First-principles data

HSE03 predicts that GaAl$_2$P$_2$As [No. 107] (biaxial ε$_∥$ = +1.5%, (110) plane) has a calculated band-gap energy of 0.00 eV.
HSE06+D3 predicts that C$_5$FeO$_5$ [No. 15] (under 1.5 GPa pressure) has a calculated band-gap energy of 4.79 eV.
optB86b-vdW predicts that BaMn2Si2 [I4/mmm] has a calculated band-gap energy of 0.00 eV.
DFT-PBEsol predicts that Al$_2$In$_3$As$_2$Sb$_3$ [No. 8] ((001) plane strained biaxially by +2%, remaining dimensions unchanged) has a calculated band-gap energy of 0.00 eV.
hybrid DFT (HSE06) gives ZnHgCd$_2$SeTe$_3$ [No. 25] a calculated band-gap energy of 1.04 eV.
hybrid DFT (HSE06) gives Ni$_3$Pd$_3$Co$_4$ [No. 156] (uniaxially strained by +2% along [11$\bar{2}$0]) a calculated band-gap energy of 0.00 eV.
hybrid DFT (HSE06) predicts that ULi$_2$O$_4$ [No. 139] has a calculated band-gap energy of 4.13 eV.
hybrid DFT (HSE06) predicts that AlHf$_2$ [No. 63] has a calculated band-gap energy of 0.00 eV.
sX-LDA gives C$_2$H$_6$Cd [No. 14] (sheared by +6.75% between the [010] and [100] axes) a calculated band-gap energy of 4.03 eV.
r²SCAN+SOC predicts that Ag$_3$K$_3$SbAs [No. 160] (under 6 GPa pressure) has a calculated band-gap energy of 0.90 eV.
GLLB-SC gives Al$_4$Ga$_3$InN$_8$ [No. 156] (under 3 GPa pressure) a calculated band-gap energy of 2.65 eV.
HSE06@PBE predicts that GeClI [No. 62] (lattice parameters set to SnClI values) has a calculated band-gap energy of 2.94 eV.